Simulation summary

## F migration toward the Si-terminated (011) face of IrSi from below, axes b < a < c, 1.3 F atoms/nm², from its most stable site 2.15 to 4.3 Å deep to that up to 2.15 Å deep
rev-vdW-DF2 + harmonic transition-state theory results
remark: not checked against measurements; a whole plane shifted sideways, so it may depend on the slab's size
lg(k/s⁻¹) at 200 °C: 8.3
lg(k/s⁻¹) at 300 °C: 9.1
lg(k/s⁻¹) at 400 °C: 9.7

## B diffusion into the Si-terminated PtSi(011) surface, axes b < a < c, 1.3 B atoms/nm², from its most stable site up to 2.37 Å deep to that 2.37 to 4.73 Å deep
r²SCAN+rVV10 + harmonic transition-state theory on rescaled rev-vdW-DF2 geometries and vibrations results
remark: not checked against measurements; a host atom moved far off its site
lg(k/s⁻¹) at 200 °C: -2.0
lg(k/s⁻¹) at 300 °C: 0.6
lg(k/s⁻¹) at 400 °C: 2.5

## outward hopping of O atoms at the Ti5Si3(0001) surface with Si/Ti termination, 2.1 O atoms/nm², from its most stable site 2.15 to 4.3 Å deep to that up to 2.15 Å deep
BEEF-vdW + harmonic transition-state theory on rescaled rev-vdW-DF2 geometries and vibrations results
remark: not checked against measurements
lg(k/s⁻¹) at 200 °C: -15.5
lg(k/s⁻¹) at 300 °C: -10.6
lg(k/s⁻¹) at 400 °C: -7.1

## migration of atomic oxygen out toward the stepped (211) face of iridium, the most weakly bound atom of an adsorbed layer of 15.1 O atoms/nm² (11 per cell), with the others left on the surface, from its most stable site up to 2.15 Å deep to that on the surface
RPBE + harmonic transition-state theory on rescaled rev-vdW-DF2 geometries and vibrations results
remark: not checked against measurements
lg(k/s⁻¹) at 200 °C: -12.1
lg(k/s⁻¹) at 300 °C: -7.7
lg(k/s⁻¹) at 400 °C: -4.6

## hydrogen ingress at the Si/Ti-terminated (210) face of TiSi, axes b < c < a, 1.0 H atoms/nm², from its most stable site on the surface to that up to 2.15 Å deep, no tunneling
rev-vdW-DF2 + harmonic transition-state theory results
remark: not checked against measurements
lg(k/s⁻¹) at 200 °C: 7.6
lg(k/s⁻¹) at 300 °C: 8.5
lg(k/s⁻¹) at 400 °C: 9.2

## migration of atomic oxygen out toward the stepped (10-15) face of ruthenium, the most weakly bound atom of an adsorbed layer of 14.8 O atoms/nm² (15 per cell), with the others left on the surface, from its most stable site up to 2.15 Å deep to that on the surface
BEEF-vdW + harmonic transition-state theory on rescaled rev-vdW-DF2 geometries and vibrations results
remark: not checked against measurements; the highest saddle may be that of a move along the surface
lg(k/s⁻¹) at 200 °C: 6.3
lg(k/s⁻¹) at 300 °C: 7.5
lg(k/s⁻¹) at 400 °C: 8.3

## BPSG with an atomic ratio B:P:Si = 3:2:14 (modeled as Si28B6P4O75), reaction Si-O + H2S → Si-SH + H-O of one molecule with one Si-O bond, at one 1.62 Å bond picked as typical, with the attacked Si bonded to 4 O, and the leaving O to 2 Si at an angle of 136° to the bond
transition-state theory on r²SCAN+rVV10 results
remark: not checked against measurements; the glass is a bond-switching model; may be several orders of magnitude too high; no tunnelling or back reaction
log10 of the first-order rate constant in s⁻¹ at 25 °C for a molecule adjacent to the bond: -15.8
log10 of the reaction rate per bond in s⁻¹ at 25 °C, in equilibrium with the gas at 1 bar: -33.9